## TiPd15Sn4 (P4/mmm, tetragonal)
r²SCAN results
mean imaginary part of the interband dielectric function from 800 to 2500 nm: 49

## Li4Ga3Si3O12Cl sodalite
r²SCAN shifted to the HSE06 gap results
refractive index in the long-wavelength limit: 1.58
optical dielectric constant: 2.48
refractive index n (λ = 589 nm): 1.59
Abbe number Vd: 62
E_onset (direct absorption, α = 1/μm): 6.31 eV
computed energy difference ΔE (absorption onset minus band gap): 0.06 eV

## Na3Y3NpSe8 (R-3m, rhombohedral)
r²SCAN+rVV10 results
distance to the convex hull: 25 meV/atom
cohesive energy per atom: 4.76 eV atom⁻¹
ρ: 4.97 g/cc
formation energy E_f calculated with spin–orbit coupling (SOC): -1.897 eV atom⁻¹

## SrNb3O7N (Cm, monoclinic)
r²SCAN shifted to the HSE06 gap results
E_onset (direct absorption, α = 1/μm): 3.00 eV
computed energy difference ΔE (absorption onset minus band gap): 0.26 eV
E_onset (direct absorption, α = 10/μm): 3.58 eV
589 nm absorption coefficient due to k-conserving transitions: 0.00 per μm
limiting efficiency of a 0.5-micrometre-thick solar cell based on the direct absorption spectrum: 3.2 %

## KRuAsO6 (P312)
HSE results
computed min. direct gap: 1.62 eV
computed electronic band gap Eg with SOC included: 1.53 eV

## Cs5Ti2S6 (C2/c, monoclinic)
r²SCAN+rVV10 results
ΔHf: -1.61 eV atom⁻¹

## ScMgAg (I4mm, tetragonal)
r²SCAN results
worst-axis ρ0λ: 10.7 ×10⁻¹⁶ Ω m²

## SrPd2InGa2 (P-3m1, trigonal)
r²SCAN results
L*: 81
CIELAB a*: 1
b*: 11
chroma C*: 11

## La4AgC (C2/c, monoclinic)
r²SCAN results
ħω_p: 2.01 eV
rms band velocity at the Fermi level: 2.41 ×10⁵ m/s
bulk resistivity × electron mean free path: 31.5 ×10⁻¹⁶ Ω m²
lowest plasma frequency ωp: 1.81 eV
maximum plasma frequency: 2.20 eV
resistivity scaling figure of merit ρλ for the best axis: 28.2 ×10⁻¹⁶ Ω m²

## Sr3Ce(CO3)3(PO4) (R3m, rhombohedral)
r²SCAN+U shifted to the HSE06 gap results
refractive index in the long-wavelength limit: 1.63
optical dielectric constant: 2.66
refractive index n (λ = 589 nm): 1.64
long-wavelength refractive-index anisotropy: 0.086
Δn(589 nm): 0.090
Abbe number Vd: 85
experiment: refractive index 1.609 (daqingshanite-(Ce), trigonal, single crystal, at 589 nm, along c)

## K2Cr3Cl2F6 (P21/c, monoclinic)
r²SCAN+U results
elastic stiffness constant C46: -8.1 GPa

## YFeSbO6 (P312, trigonal)
r²SCAN+U results
saturation magnetisation μ_0M_s: 0.42 T